Computed values

ordered CuSn0.5Ge0.5Te2 (space group Fmm2), same cell size and shape as Na2SnGeTe4 | DFT (PBEsol) | lowest optical phonon at the zone centre (negative if imaginary): -84.93 cm⁻¹
V4CN3 (space group Cmm2) | DFT (PBEsol) | lowest optical phonon at the zone centre (negative if imaginary): 275.9 cm⁻¹ | electron-phonon coupling constant λ: 0.282 | electrons' mean free path at 300 K: 5.316 nm
yttrium tantalum germanide (YTaGe) (space group P4/nmm) | DFT (r2SCAN) | lowest optical phonon at the zone centre (negative if imaginary): 112.7 cm⁻¹
gold rhodium sulfide (AuRhS2) (space group R-3m) | SevenNet-l3i5 (machine-learned potential) | lowest optical phonon at the zone centre (negative if imaginary): 66.16 cm⁻¹
barium carbide (BaC2) (space group C2/m) | r2SCAN+D3(BJ)-ATM | lowest optical phonon at the zone centre (negative if imaginary): 42.69 cm⁻¹ | mean electronic relative permittivity: 3.388 | long-wavelength refractive index (mean over directions): 1.841
cadmium zinc oxide (Cd3Zn4O7) (space group R3m) | DFT (PBEsol) | lowest optical phonon at the zone centre (negative if imaginary): 21.53 cm⁻¹
ordered In0.75Al0.25P0.5Sb0.5 (space group P3m1) | MACE-MPA-0 (machine-learned potential) | lowest optical phonon at the zone centre (negative if imaginary): 27.63 cm⁻¹
NbZr3CN3 (space group Amm2) | PET-MAD-S 1.6 (machine-learned potential) | lowest optical phonon at the zone centre (negative if imaginary): 122.7 cm⁻¹